Calculated properties

Task: estimate the DFT-PBEsol result for ScNi (space group Pm-3m).
Answer: net spin moment 0.00 μ_B/atom

Q: What does DFT-r2SCAN give for the Zr6ON(10-11) surface (space group R-3)?
A: The vacuum work function is 3.36 eV.